Ge3Si2 (I-4m2), neutral Si vacancy (site 1 of 2), 30-atom cell, Ge-rich; r²SCAN+rVV10; formation energy: 3.10 eV
BiPd4Pt (C2/m); GGA-PBEsol; calculated band gap: 0.00 eV
(11-20) Pb2MgSSe2 surface (P3m1), 10.2 Å thick film; HSE; calculated smallest direct gap: 2.071 eV
YbBr2 (Pnnm), (010) surface, 16.9 Å film; HSE; mean distance to the nearest neighbour: 2.845 Å; distance between the film's outermost nuclei: 16.42 Å; shortest distance between two atoms: 2.791 Å
ordered Cs2Te0.5Se2.5 (Cm); PET-OMAD-S+D3(BJ) (machine-learned potential); shear modulus (Hill average): 12.11 GPa; Young's modulus (Hill average): 30.14 GPa; highest zone-centre vibration of the computed cell: 218.4 cm⁻¹; energy of mixing from Cs2Te3 and Cs2Se3 in the Cmc21 structure: -26.28 meV/atom; Poisson's ratio (Hill average): 0.245; longitudinal speed of sound in a polycrystal: 2.600 km/s
Ti2In2N (R-3m), (11-20) surface, 7.8 Å film; HSE; work function: 3.55 eV
(100) CuIr2Nb surface (I4/mmm), 3.9 Å thick film; HSE (remark: doubtful: it includes the strain energy of another functional's geometry); surface energy: 2.93 J/m²
(010) AlIn2F6 surface (C2/m), 3.6 Å thick film; r²SCAN (remark: doubtful); work function: 5.60 eV